Calculated properties

Task: estimate the r2SCAN meta-GGA result for rhombohedral Ca<sub>2</sub>Pd<sub>3</sub>Si (R-3m, No. 166) (+1% biaxial strain in the (11-20) plane).
Answer: lattice parameter a 5.633 Å, lattice parameter c 12.16 Å, density ρ 6.428 g/cm³, average nearest-neighbor distance 2.717 Å, min. Ca–1NN distance 2.964 Å and longest Ca bond length in the first coordination shell 3.383 Å